Simulation summary

Formula & System & Theory & Remark & Base-10 logarithm of the oxidized-Mo-to-SiO$_{2}$ uptake rate ratio at 150 °C \\
\hline
native molybdenum oxide, modeled as amorphous MoO$_{3}$ with 4.1 OH groups per nm², compared with amorphous SiO$_{2}$ with 4.1 OH groups per nm² & initial uptake of tricarbonyl(trimethylenemethane)ruthenium after the inhibitor 3-hexyne (100 Pa; a layer with a one-molecule gap in each cell wherever it stays), p$_{precursor}$ = 10 Pa & transition-state theory on rev-vdW-DF2//r2SCAN+rVV10 (no better than guessing on published processes) & this method missed its lab check on sticking probabilities; first steps on ideal surfaces, not a film's selectivity; one patch of a glass that a learned potential made; the reference surface relaxed to a lower form; the slab has a lower form; this approach missed its lab check on selectivity; uptake on oxidised Mo is rough & 1.9 \\